Computed values

## La2CCl2 in Immm
r²SCAN+rVV10 results
largest atomic magnetic moment: 0.08 μ_B
saturation magnetization: 0.04 T
spin polarization ratio at the Fermi energy (absolute value): 6 %
magnetic energy difference ΔE = E_other − EFM (lowest-energy other order): 74 meV per magnetic atom

## AcP in Fm-3m
r²SCAN+rVV10 results
calculated band gap Eg: 0.33 eV

## PbHfF8 in Amm2
HSE results
calculated minimum direct energy gap: 3.66 eV

## fourfold-coordinated vacancy adjacent to Ta and Mg in Y2O3 at Δμ(O) = −2 eV
HSE results
trap depth of the first electron: 2.57 eV
relaxation energy E_rel of the first electron: 1.24 eV
U_eff: 0.549 eV
binding energy Eb: 0.868 eV